First-principles data

amorphous InGaZnO4 of low density (4.75 g/cm³), O atom (bonded to 2 In, 1 Ga and 1 Zn; 2.66 Å from the defect) at an O vacancy (charge +2; the missing O was bonded to 3 In and 1 Ga; nearest metals In at 2.0 Å, Ga at 2.2 Å, In at 2.4 Å, In at 2.8 Å and Zn at 3.5 Å) / HSE06 on r2SCAN geometries (remark: such values missed their lab check; a learned potential made the glass) / ¹⁷O NMR quadrupolar coupling parameter C_Q: -1.80 MHz